Calculated properties

BaIrAl2 intermetallic [R-3m] | r2SCAN meta-GGA | Fermi-level DOS projected onto Ba 5d orbitals (per eV per Ba atom): 0.98 | Fermi-level DOS projected onto Ir 5d orbitals (per eV per Ir atom): 0.37 | Fermi-level DOS projected onto Al 3p orbitals (per eV per Al atom): 0.45
TeSe3O [P1] | r2SCAN+rVV10 | stiffness coefficient c44: 6.6 GPa | stiffness coefficient c55: 8.7 GPa | stiffness coefficient c66: 7.1 GPa | stiffness coefficient c14: -4.3 GPa | stiffness coefficient c15: 0.4 GPa | stiffness coefficient c16: -1.1 GPa